First-principles data

TaW6 (R-3), (10-10) surface, 10.3 Å film by PBEsol -> calculated electronic band gap 0.00 eV
RuCuAl4 (P4/mmm), (1 0 1) face, 10.0 Å film by LDA -> calculated electronic band gap 0.00 eV